Calculated properties

Q: What does LDA give for CaScAg2Pb2 [P-3m1]?
A: The mean density of states in a window of roughly ±0.2 eV centred on EF is 0.529 states/eV per atom.

Q: What does HSE give for CrB-type ZrAl [No. 63]?
A: The mean density of states in a window of roughly ±0.2 eV centred on EF is 0.490 states/eV per atom.

Task: estimate the HSE result for Li1 Pd1 Zr4 [No. 123].
Answer: mean density of states in a window of roughly ±0.2 eV centred on EF 0.415 states/eV per atom, Hill shear modulus 35.98 GPa, Hill Young's modulus EH 92.61 GPa, elastic stiffness c11 154.6 GPa, elastic stiffness c12 35.14 GPa and elastic stiffness c13 63.08 GPa

Task: estimate the revTPSS result for B1 Ta1 [No. 63].
Answer: mean density of states in a window of roughly ±0.2 eV centred on EF 0.212 states/eV per atom and average band velocity magnitude at EF 6.605 10⁵ m/s